First-principles data

Formula & Space group & System & Functional & Result & expt. \\
\hline
HfTiCCl2 & P-3m1 & - & r²SCAN+rVV10 & crystal density 6.20 g cm⁻³; energy above the convex hull of competing phases 15 meV/atom; cohesion energy 6.07 eV/atom; density of states at the Fermi level 0.25 per eV per atom & - \\
TiNi₂Be₄ & #139 & - & a learned potential, which relaxed it where DFT didn't & relaxed volume (MLIP only) 9.83 Å³ per atom; formation energy from geometry optimization with a machine learning interatomic potential alone -0.251 eV/atom; energy above hull after MLIP-only relaxation 123 meV/atom & - \\
Sr2(BH4)I3 & Pm & wavelength: 1064 & at 1064 nm, LDA carried to HSE06's gap by Miller's rule & maximum phase-matched effective nonlinear coefficient at 1064 nm 0.00 pm/V; phase-matched figure of merit d_eff²/n³ at 1064 nm 0.00 pm²/V²; orientationally averaged second-order non-linear coefficient d for a 1064 nm pump 1.41 pm/V; maximum SHG coefficient d for parallel pump and harmonic polarizations at 1064 nm 2.05 pm/V & - \\
Pb₃GeTe₄ & #160 & - & r²SCAN+rVV10 & conduction-band effective mass 0.33 m_e & - \\
PbBiTe & #164 & - & r²SCAN+rVV10 & crystal density 8.30 g cm⁻³; cohesion energy 2.92 eV/atom; density of states at the Fermi level 0.033 per eV per atom & - \\
CsN3·H2O & Pnma & - & r²SCAN & heat of formation -0.54 eV/atom & - \\
CaZrN2 & R-3m & - & PBEsol, harmonic & lowest zone-centre optic phonon wavenumber calculated with PBEsol (negative when imaginary) 146 cm⁻¹; highest Γ-point phonon frequency without LO-TO splitting (PBEsol) 603 cm⁻¹; lowest phonon frequency at cell-doubling q-points (PBEsol, negative if imaginary) 89 cm⁻¹; most negative imaginary-mode wavenumber calculated with the PBEsol functional (0 if none) 0 cm⁻¹; maximum phonon frequency (PBEsol) 615 cm⁻¹; PBEsol mean phonon frequency ⟨ω⟩ 333 cm⁻¹ & - \\
Ba₂SnBrF₅ & #99 & - & DD-r²SCANH with spin-orbit coupling & DD-r²SCANH direct–fundamental gap difference Eg,dir − Eg 0.20 eV & - \\
ZnS₂ & #205 & - & r²SCAN & static k value 16.4 & - \\
Mg₄In₅ & #139 & - & r²SCAN & magnetic moment 0.00 μ_B/atom & - \\
Ba(N₃)Cl & #11 & - & r²SCAN+rVV10 & crystal density 3.76 g cm⁻³; energy above the convex hull of competing phases 4 meV/atom; cohesion energy 4.73 eV/atom & - \\
Cs₂SnP₂ & #72 & - & r²SCAN & volume 37.8 Å³ per atom & - \\
YPt5 & P6/mmm & - & r²SCAN & calculated band gap 0.00 eV & - \\
AcCl & #194 & - & r²SCAN+rVV10 & crystal density 7.48 g cm⁻³; cohesion energy 4.38 eV/atom & - \\
MgSbAsO₆ & #149 & - & GGA-PBE & magnetic moment 0.00 μ_B/atom & - \\
CsRb2SiF7 & P4/mbm & element: Rb & a learned potential, harmonic, on a structure that the potential relaxed and DFT didn't & minimum optical mode frequency at Γ from a machine-learning force field (MLFF, imaginary modes negative) 54 cm⁻¹; ML-potential frequency of the top Gamma-point phonon excluding the LO shift 783 cm⁻¹; lowest phonon frequency at cell-doubling wavevectors from a machine-learning potential (negative if imaginary) 24 cm⁻¹; largest imaginary phonon frequency from a machine-learning potential (given as negative, 0 if none) 0 cm⁻¹; highest phonon frequency from a machine-learned interatomic potential 811 cm⁻¹; average vibrational frequency calculated with a machine-learned force field 278 cm⁻¹ & - \\
YP₅ & #11 & - & r²SCAN & calculated Kane energy EP of the lowest direct interband transition 0.48 eV & - \\
RbLuO₂ & #166 & - & r²SCAN & ε_inf 3.54; lowest zone-center optical phonon frequency 71 cm⁻¹; highest zone-centre vibrational frequency including the LO shift 501 cm⁻¹ & - \\
sulvanite (Cu₃VS₄) & - & - & r²SCAN+rVV10 & crystal density 4.04 g cm⁻³; energy above the convex hull of competing phases -98 meV/atom; cohesion energy 4.40 eV/atom & density = 4 g/cm³ (sulvanite) \\
InAlI₄ & #88 & temperature: 300, bands: hse06, carriers: holes, doping: 19 & AMSET (r²SCAN's bands fitted to HSE06's, with spin-orbit coupling) & fraction of hole scattering due to polar phonons in the pure crystal at 300 K 94 %; inverse hole lifetime due to polar phonons in the impurity-free crystal at 300 K 508.1 per ps; AMSET electrical conductivity at 300 K for a hole concentration of 10¹⁹ cm⁻³ 12 S/cm; Seebeck coefficient calculated with AMSET at 300 K and a hole concentration of 10¹⁹ cm⁻³ 405 μV/K & - \\
Zr₂TaC₃ & #164 & - & GGA-PBEsol & bulk resistivity at room temperature 18.4 μΩ·cm & - \\
CsCdSb & #194 & - & HSE06 & calculated direct gap Eg^dir 0.75 eV & - \\
CdHfF₆ & #148 & - & r²SCAN & volume 16.8 Å³ per atom & - \\
Cs₆Ca₅In₄Cl₂₀ & #1 & - & at 0 K, r²SCAN+rVV10 & largest linear electro-optic coefficient at constant strain 9.37 pm/V; maximum n³r (clamped) 44.5 pm/V; clamped n³r/ε in the optimal direction (ε parallel to the applied field) 4.38 pm/V & - \\